{"compound": "interstitial F at the coincidence interface of tetragonal MoSi2(110) with two sheets of graphene", "system": "lowest-energy site, 1 solute per 0.71 nm², 4:13 surface-cell match, 13.9° rotation, graphene strained 2.1% and 1.8%", "method": "r²SCAN+rVV10", "remark": "an idealized interface, with no sites tried inside the graphene", "shortest F-Si distance from the solute [Å]": 1.70, "shortest F-Mo distance from the solute [Å]": 2.27, "Bader charge of the F solute [e]": -0.91, "Voronoi volume of the F solute [Å³]": 14.1}